Tl3PdI (Pm-3m, No. 221) | r2SCAN+rVV10 | net magnetic moment 0.00 μB/atom
SnRhMgLi (F-43m, No. 216) | r2SCAN | net magnetic moment 0.00 μB/atom
cadmium thioindate (CdIn2S4) (P-3m1, No. 164) | r2SCAN | net magnetic moment 0.00 μB/atom
Li3MoF6 (R32) | r2SCAN+U | net magnetic moment 0.00 μB/atom
Al5Li2H (I4mm, No. 107) | r2SCAN | net magnetic moment 0.00 μB/atom
CsAs3O5 (P21/c, No. 14) | r2SCAN+rVV10 | net magnetic moment 0.00 μB/atom
Sn2LiS4 (C2/m, No. 12) | r2SCAN | net magnetic moment 0.00 μB/atom
ordered K0.5Na0.5Cl (Pmmn, No. 59) | r2SCAN+rVV10 | net magnetic moment 0.00 μB/atom
Be4Na10Si4O17 (P-43m, No. 215) | r2SCAN | net magnetic moment 0.00 μB/atom
TlICl (P4/nmm, No. 129) | r2SCAN+rVV10 | net magnetic moment 0.00 μB/atom
Ti3Tc2C4 (R-3m) | r2SCAN | net magnetic moment 0.00 μB/atom
ilmenite-type TlSbO3 (R-3) | r2SCAN+rVV10 | net magnetic moment 0.00 μB/atom
MnLiS2 (P21/c, No. 14) | r2SCAN | net magnetic moment 0.00 μB/atom
Li2In3 (I4/mmm) | r2SCAN | net magnetic moment 0.00 μB/atom
YAl2B2 (I4/mmm) | r2SCAN | net magnetic moment 0.00 μB/atom
SCl2Br2 (P2/c, No. 13) | r2SCAN+rVV10 | net magnetic moment 0.00 μB/atom
MgLi2H4 (I4/mmm, No. 139) | r2SCAN+rVV10 | net magnetic moment 0.00 μB/atom
kesterite Ag2ZnGeS4 (I-4) | r2SCAN | net magnetic moment 0.00 μB/atom
Zr3CTe (Cmcm, No. 63) | r2SCAN | net magnetic moment 0.00 μB/atom
K2Cs6O (I4/mmm, No. 139) | r2SCAN+rVV10 | net magnetic moment 0.12 μB/atom
Zn12Sb2S15 (Cm, No. 8) | r2SCAN+rVV10 | net magnetic moment 0.00 μB/atom
NaAuTe (Pnma) | r2SCAN | net magnetic moment 0.00 μB/atom
Be4RhLaSi2 (P4/mmm, No. 123) | r2SCAN+rVV10 | net magnetic moment 0.00 μB/atom
CoPa2 (I4/mcm, No. 140) | r2SCAN | net magnetic moment 0.00 μB/atom